DFT results

r2SCAN ΔSCF gives a Ga atom (neighbours O at 1.77, 1.78 and 1.83 Å; nearest metal Ga at 2.90 Å; 2.96 Å from the defect) at an O vacancy (charge +2; the missing O was bonded to 1 In, 1 Ga and 2 Zn; nearest metals Zn at 2.4 Å, In at 2.5 Å, Zn at 2.7 Å, Zn at 2.9 Å and Ga at 3.0 Å) in a-InGaZnO (In:Ga:Zn = 1:1:2) (remark: not checked against measurements; a learned potential made the glass; includes a lasting rearrangement of the glass; without the cell's charged background, about 0.2 eV higher per unit of positive charge) a Ga 2p binding energy relative to the average for gallium in the defect-free film of 1.03 eV.

scalar-relativistic r2SCAN predicts that the Sc–Sn pair (neutral atoms, isolated) (lowest electronic state found, unrestricted calculation) has a ⟨S²⟩ at 0.6 Å of 3.76, a ⟨S²⟩ at 0.7 Å of 3.76, a ⟨S²⟩ at 0.8 Å of 3.77, a ⟨S²⟩ at 0.9 Å of 3.77, a ⟨S²⟩ at 1 Å of 3.77 and a ⟨S²⟩ at 1.1 Å of 3.77.

HISS predicts that a Ni_{Ga} center in gallium arsenide (net spin moment: 2 μB for charge -1, 1 μB for charge -2) (remark: such values missed their lab check) has a free-to-bound emission linewidth at 0 K (electron capture in charge state -1) of 0.11 eV and a full width at half maximum of the emission band at 0 K for hole capture at charge -2 of 0.12 eV.

r²SCAN gives oxygen vacancy near the a-ZrO₂/a-Al₂O₃ interface (0.9 Å from interface 1 in a-Al₂O₃, coordinated by 2 Al and 1 Zr) (remark: one site in one model; shallow levels aren't counted; includes a wider rearrangement of the stack; a lower structure may be missing) a lowest-formation-energy charge state with the Fermi level at the valence band edge of amorphous ZrO₂ of 2 e and an equilibrium defect charge in the n-type limit, EF = EC of amorphous ZrO₂ of 0.00 e.

PBEsol on HSE06 geometries predicts that the v_{C}–v_{C} center in 4H-silicon carbide [P6₃mc] (polytype: 4H, defect charge: +1, total spin: 1/2, sites: hexagonal C and quasi-cubic C, approx. defect point group: Cs) has a spin population summed over all C atoms of 0.35 electrons and a spin population summed over all Si atoms of 0.65 electrons.

PBEsol on HSE06 geometries predicts that interstitial H in α-quartz SiO2 [P3221] (charge 0, spin 1/2, about C2 symmetry, nucleus: Si with 4 O at 1.61 to 1.62 Å, 2.47 Å from the atom with the most spin, mean of 2 alike) (remark: this charge is never the stable one) has an atomic spin population (Voronoi partitioning) of 0.001 electrons.

HSE06 gives a Si atom (bonded to 4 O at 1.61 to 1.62 Å; 2.9 Å into the amorphous SiO2 from the SiO2/HfO2 interface nearest the channel's upper face) in a stack of HfO₂/SiO₂ (Al-doped) on Si(001) (remark: one small model of the interface) an IAO atomic charge of silicon in the electronic ground state of 1.82 e.

PBE0-D3(BJ) gives gaseous TaF5(AsH3) a dipole moment μ of 3.80 D, a HOMO eigenvalue of -9.37 eV, a calculated H-L gap of 7.55 eV, a ZPVE of 92.9 kJ/mol, a standard-state entropy at 298 K of 427 J/(mol K) and a harmonic frequency of the mode with the highest IR intensity of 648 cm⁻¹.

LDA gives a TiO₂/SnO₂ superlattice (rutile phase, (110) stacking) (1 and 1 cation planes in turn, stress-free, space group Pm, the ideal rutile cell's axes a ≤ b, single domain at 0 K and fixed strain) (remark: the same calculation in r2SCAN+rVV10 missed its lab check; the cell is polar, so this may be a frozen ferroelectric's response; undoped rutile TiO2 comes out much too soft) a smallest eigenvalue of the static dielectric tensor of 19.7, a middle eigenvalue of ε_static of 23.7 and a largest principal component of the total (electronic + ionic) static dielectric tensor of 121.

harmonic transition-state theory on rev-vdW-DF2 gives the reaction SiHCl2* → SiHCl* + Cl* on Si-terminated PtSi(011) (axes b < a < c) (remark: this method missed its lab check on barriers; no saddle was found on the path) a 200 °C forward rate constant, log10(k/s⁻¹) of 10.1, a 300 °C forward rate constant, log10(k/s⁻¹) of 10.7, a 400 °C forward rate constant, log10(k/s⁻¹) of 11.1 and a common logarithm of the rate constant of the back reaction in s⁻¹ per site, at 300 °C and unit coverages of 7.8.

r²SCAN predicts that Ag substituting for Al at the Σ5 (210)[001] symmetric tilt grain boundary in L12 Al3Sc (substituting for Al 1.3 Å from the boundary plane, one solute atom per 1.12 nm²) (remark: not checked against measurements) has an energy change on moving the solute from a substitutional site in bulk Al₃Sc to the segregation site of -0.33 eV.

harmonic transition-state theory on r2SCAN+rVV10//rev-vdW-DF2 predicts that surface decomposition of C₂H₄* to CH₂CH* + H* on the Si termination of tetragonal-phase MoSi₂(112) (remark: the same calculation in rev-vdW-DF2 missed its lab check on barriers; the surface itself rearranges) has a 200 °C forward rate constant, log10(k/s⁻¹) of 0.8, a 300 °C forward rate constant, log10(k/s⁻¹) of 2.9, a 400 °C forward rate constant, log10(k/s⁻¹) of 4.4, a common logarithm of the rate constant of the back reaction in s⁻¹ per site, at 300 °C and unit coverages of 2.6 and a reactive sticking coefficient at 300 °C (log10) of -1.4.